DFT results

Formula; Symmetry; System; Theory; Mean relative phonon linewidth at room temperature (dispersion-corrected r2SCAN) [%]; Coherence fraction κC/(κP + κC) at room temperature from r2SCAN BTE calculations [%]
Y5AgTe4; I4/m, tetragonal; temperature: 300; Boltzmann equation in r2SCAN+rVV10; 0.8; 2.86